First-principles data

## VGaO3 (#194), titanium substituting for gallium, 1 in 8
mTASK results
cell spin magnetic moment: 17 Bohr magnetons
largest single-site spin moment (m_max): 2.142 Bohr magnetons

## LN-type ZnTiO3, iridium substituting for zinc, 1 in 8
optB86b-vdW results
remark: doubtful: the moment doesn't fit the electron count, so bands are partly filled on this k-mesh
cell spin magnetic moment: 0.574 Bohr magnetons
largest single-site spin moment (m_max): 0.080 Bohr magnetons

## BaLaMn2S5 (#123), iodine substituting for sulfur (site 2 of 2), 1 in 20
HSE12 results
remark: not the ground state
cell spin magnetic moment: 37 Bohr magnetons
largest single-site spin moment (m_max): 4.352 Bohr magnetons

## NaCaCoH6 (F-43m), neutral Na vacancy, 36-atom cell
WC results
cell spin magnetic moment: 1 Bohr magnetons
largest single-site spin moment (m_max): 0.264 Bohr magnetons

## MgTi2O4 (Fd-3m), Mn substituting for Ti, 25% Mn
hybrid DFT (HSE06) results
cell spin magnetic moment: 7 Bohr magnetons
largest single-site spin moment (m_max): 4.529 Bohr magnetons

## CsCaMnCl6 (#5), neutral cesium interstitial, 27-atom cell
DFT-PBEsol results
cell spin magnetic moment: 13 Bohr magnetons
largest single-site spin moment (m_max): 4.079 Bohr magnetons

## Ba3PAs (#65), tin substituting for arsenic (4-fold site), 1 in 6
r2SCAN+D3(BJ)-ATM results
cell spin magnetic moment: 1 Bohr magnetons
largest single-site spin moment (m_max): 0.451 Bohr magnetons

## β-KP2SbSe6 (#4), barium substituting for potassium, 1 in 4
DFT-PBEsol results
cell spin magnetic moment: 0.999 Bohr magnetons
largest single-site spin moment (m_max): 0.216 Bohr magnetons

## ordered Zr0.75Ti0.25O2 (#215), nitrogen substituting for oxygen (4-fold site), 12.5% N
DFT-PBEsol results
cell spin magnetic moment: 1 Bohr magnetons
largest single-site spin moment (m_max): 0.455 Bohr magnetons

## ordered PbSe0.5Te0.5 (#123), phosphorus substituting for selenium (site 1 of 2), 1 in 6
HSEsol results
remark: doubtful
cell spin magnetic moment: 0.000 Bohr magnetons
largest single-site spin moment (m_max): 0.000 Bohr magnetons

## CsNaHgS2 (#67), lithium substituting for mercury, 1 in 6
DFT-PBEsol results
remark: doubtful: the moment doesn't fit the electron count, so bands are partly filled on this k-mesh
cell spin magnetic moment: 0.806 Bohr magnetons
largest single-site spin moment (m_max): 0.164 Bohr magnetons

## ordered Hf0.8Zr0.2S0.2Se1.8 (#156), neutral hydrogen interstitial, 45-atom cell
DFT-PBEsol results
remark: doubtful
cell spin magnetic moment: 0.000 Bohr magnetons
largest single-site spin moment (m_max): 0.000 Bohr magnetons

## GeBi4Te7 (P-3m1), Ti substituting for Ge, 1 in 4
DFT (r2SCAN) results
remark: doubtful: the moment doesn't fit the electron count, so bands are partly filled on this k-mesh
cell spin magnetic moment: 1.864 Bohr magnetons
largest single-site spin moment (m_max): 1.538 Bohr magnetons

## CdZn2Te3 (#9), thallium substituting for cadmium, 1 in 6
DFT (r2SCAN) results
remark: doubtful: the moment doesn't fit the electron count, so bands are partly filled on this k-mesh
cell spin magnetic moment: 0.889 Bohr magnetons
largest single-site spin moment (m_max): 0.154 Bohr magnetons

## montebrasite (LiHAlPO5), neutral lithium antisite on the aluminum site (site 1 of 2), 36-atom cell
DFT (r2SCAN) results
cell spin magnetic moment: 2 Bohr magnetons
largest single-site spin moment (m_max): 0.233 Bohr magnetons

## Y2WO6 (#136), strontium substituting for yttrium, 1 in 8
MS-PBEl results
remark: doubtful: the k-mesh, or the interpolation on it, may be too coarse
cell spin magnetic moment: 0.922 Bohr magnetons
largest single-site spin moment (m_max): 0.071 Bohr magnetons